Computed values

Hf3FeRh2 (#123)
functional: OFR2
formation energy: -0.68 eV per atom

Sb3GaSeS3Te2 (#8)
functional: PET-OMAD-S+D3(BJ) (machine-learned potential)
Poisson's ratio (Hill average): 0.324

CaNiZn4 (P-6m2)
functional: SevenNet-0 (machine-learned potential)
volume: 16.8 Å³ per atom

Ga4SnSb2Se (#121)
functional: LDA
formation energy: -0.18 eV per atom

Z phase (TaCrN), biaxially strained by +1.5% in the (001) plane
functional: r2SCAN
density of states within about 0.2 eV of the Fermi level: 0.368 states/eV per atom
energy relative to the unstrained cell: 12.15 meV/atom
mean in-plane stress, positive in tension: 11.19 GPa

CaAuZn2Ge (#107)
functional: AM05
density of states within about 0.2 eV of the Fermi level: 0.331 states/eV per atom

Y5InN6 (#10), (010) in-plane biaxial strain of +2.4%, no out-of-plane cell relaxation
functional: DD-RSH-CAM
computed smallest direct gap: 1.752 eV

NbLiCu4 (#216)
functional: PBEsol
remark: without LO-TO splitting
highest zone-center phonon: 373 cm⁻¹

YPtNi (Imma)
functional: PBEsol
lowest optical phonon at the zone centre (negative if imaginary): 65.70 cm⁻¹
electron-phonon coupling constant λ: 0.195
electrons' mean free path at 300 K: 8.438 nm

Sc6NiRu2Ir3 (#12)
functional: r²SCAN+rVV10
formation energy: -0.89 eV per atom

Ti2C (#162)
functional: r2SCAN
density of states within about 0.2 eV of the Fermi level: 0.982 states/eV per atom

In3Al2P4Sb (Imm2), -1.6% uniaxial strain along [100]
functional: HSE06
volume: 24.9 Å³ per atom

Zn2CdAl2Se6 (#1)
functional: r2SCAN
electron effective mass: 0.17 electron masses

PdCoO2 delafossite, biaxially strained by +1.2% in the (0001) plane
functional: r2SCAN
volume: 10.4 Å³ per atom

LaYPd2O5 (#6)
functional: PBEsol
formation energy: -2.25 eV per atom

FeMn3B2 (#42)
functional: AM05
remark: doubtful: it includes the strain energy of another functional's geometry
formation energy: -0.47 eV per atom

LiYTe2 (#164)
functional: PBEsol
formation energy: -1.32 eV per atom

Cs2ThBr6 (#164)
functional: PBEsol
elastic constant C44: 3.26 GPa
highest zone-centre vibration of the computed cell: 186.2 cm⁻¹
Poisson's ratio (Hill average): 0.305
longitudinal speed of sound in a polycrystal: 1.975 km/s
transverse speed of sound in a polycrystal: 1.046 km/s
elastic Debye temperature: 103.8 K

SrPb2Te3 (#164)
functional: r2SCAN
volume: 36.0 Å³ per atom

Ag2ZrCl6 (#148), biaxially strained by -2% in the (0001) plane
functional: HSE06+D3(BJ)
lowest optical phonon at the zone centre (negative if imaginary): 24.29 cm⁻¹

MoAlC (#129)
functional: r2SCAN
formation energy: 0.11 eV per atom

CuZn2AlTe4 (#121)
functional: rVV10
volume: 29.2 Å³ per atom

CaZnP (C2/m), +2% uniaxial strain along [010]
functional: HSE06
remark: without LO-TO splitting
highest zone-center phonon: 284 cm⁻¹

MoP2 (#12)
functional: HSE06
volume: 14.3 Å³ per atom